Simulation summary

When the Ti-Ti pair (Ti on Co's site) in Co in Fm-3m (108-site supercell, 3.44 Å apart, on lattice sites 3.51 Å apart, sharing 4 host neighbours, parallel moments) is calculated with r²SCAN, the local magnetic moment on Ti is 0.70 μB.
We ran ωB97M-V/SMD//B3LYP-D4 on the oxidation of the Si-H bond of SiF3-H by H2O2 in aqueous NH3 (3 further explicit waters, etchant at 1 mol/L, its parts already together, an alternative to the lowest path found, multistep oxidation) (remark: this method missed its lab check; rough, as a constrained structure stands in for a saddle; probably too high, as this functional overestimates saddles with a long O-O bond) and found that its maximum Gibbs energy rise from the reactants or any minimum to a later transition state at 25 °C is 89.6 kJ/mol.
When a Ga atom (bonded to 4 O and 1 H; to 5 O without the defect; 1.83 Å from the defect) at an O vacancy holding one H (charge +1; as H on metal; the missing O was bonded to 3 Ga; nearest metals Ga at 1.8 Å, Ga at 1.9 Å, Ga at 2.9 Å, Ga at 3.5 Å and Zn at 3.5 Å) in a-Ga-Zn-O (cation ratio Ga:Zn = 2:1) is calculated with r²SCAN (remark: such values missed their lab check; a learned potential made the glass), the NQCC C_Q for Ga-71 is 30.3 MHz and the EFG asymmetry parameter η is 0.78.
We ran r2SCAN on r2SCAN+rVV10 geometries on an N atom (bonded to 2 C and Hf) of intact adsorbed Hf(NMe2)4 on clean AlN(10-10) slab (coverage 0.59 per nm²) (remark: partly dissociated, with a bond stretched by over 18%) and found that its ground-state partial charge on N from Bader analysis is -1.28 e, its Q_Bader of N (final state, incl. core-hole charge) is -1.20 e and its Bader electron gain ΔN of the adsorbate in response to core ionization (overestimates the transferred charge) is 0.26.
We ran r2SCAN+rVV10 on rescaled rev-vdW-DF2 geometries on boron interstitial in the subsurface region of PtSi(011) (Si-terminated) (axes b < a < c, 1.3 B atoms/nm², most stable site up to 2.37 Å deep) (remark: the same calculation in rev-vdW-DF2 missed its lab check on pure metals; a host atom moved far off its site; reference state: metastable, as a structure with a displaced host atom lies lower) and found that its energy relative to the adsorbed state B* is 0.73 eV.
We ran r2SCAN on r2SCAN+rVV10 geometries on an O atom (bonded to N) of intact adsorbed Co(CO)3(NO) on clean (111) surface of iridium (coverage 0.98 per nm²) (remark: at best metastable, as a reacted form is lower; a charge-transfer final state, so the main line may lie higher) and found that its Q_Bader of O (final state, incl. core-hole charge) is -0.43 e and its Bader electron gain ΔN of the adsorbate in response to core ionization (overestimates the transferred charge) is 0.95.
We ran rev-vdW-DF2 on a Bi adatom on bare RuAl(110) and found that its closest Ru separation at the diffusion saddle point (lowest-barrier hop) is 2.67 Å, its zTS − z_top(clean) for the lowest-barrier hop is 2.22 Å, its Bader charge at the saddle point of the lowest-barrier hop is -0.07 e and its adatom spin moment magnitude (Hirshfeld) at the lowest-barrier hopping saddle point is 0.00 μB.
When the reaction CH3* + H* → CH4(g) (recombinative desorption) at two neighbouring rebonded atoms at a step's foot (Si-CH3 and Ge-H) on otherwise H-terminated Si(001)-(2×1) with rebonded SB steps (4.73 nm² cell) is calculated with rev-vdW-DF2//r2SCAN+rVV10 (remark: not checked against measurements; a state with two lone dangling bonds may have a lower, spin-polarized form), the ΔE_rxn (separated products) is 1.69 eV, the ΔEr to the adsorbed product state, prior to desorption is 1.56 eV and the desorption energy E_des (gaseous product) is 0.13 eV.